Computed values

GGA-PBEsol predicts that Rb2AgLiTe2 (P-4m2, No. 115) has a bulk elastic modulus of 22 GPa. MACE-MPA-0 (machine-learned potential) gives AlGaP2Te4Se4 (P1) a bulk elastic modulus of 18 GPa. MACE-MPA-0 (machine-learned potential) predicts that Ta5Rh4Pt (P4/mmm) has a bulk elastic modulus of 239 GPa. PET-OMat-S (machine-learned potential) predicts that La6Co2Pd (P-31m, No. 162) has a bulk elastic modulus of 22 GPa. MACE-MPA-0 (machine-learned potential) gives ordered Mo1.5W0.5CrPdN (Fmmm, No. 69) a bulk elastic modulus of 255 GPa. HSE gives Y2Ni2Al3Ga (Cm) a bulk elastic modulus of 96 GPa. MACE-MPA-0 (machine-learned potential) predicts that VZn3Pt5 (Imm2, No. 44) has a bulk elastic modulus of 177 GPa. LDA gives In6As5Sb (P-4m2, No. 115) a bulk elastic modulus of 57 GPa. GGA-PBEsol predicts that PdNi4In (F-43m, No. 216) has a bulk elastic modulus of 193 GPa. GGA-PBEsol gives dicalcium manganate (Ca2MnO4) (Pbam, No. 55) a bulk elastic modulus of 134 GPa. PET-MAD-S 1.6 (machine-learned potential) gives MgIrP (P2_1/c, No. 14) a bulk elastic modulus of 117 GPa. LDA gives Na2MnH6 (Fm-3m, No. 225) a bulk elastic modulus of 27 GPa. PET-MAD-S 1.6 (machine-learned potential) gives ordered ZnS0.4Se0.2Te0.4 (Cm, No. 8) a bulk elastic modulus of 59 GPa. GGA-PBEsol gives Ti8Si (I4/mmm, No. 139) a bulk elastic modulus of 127 GPa. PET-MAD-S 1.6 (machine-learned potential) gives CsPo (P6_3/mmc, No. 194) a bulk elastic modulus of 13 GPa. GGA-PBEsol predicts that Ag8Cu (P-31m, No. 162) has a bulk elastic modulus of 123 GPa.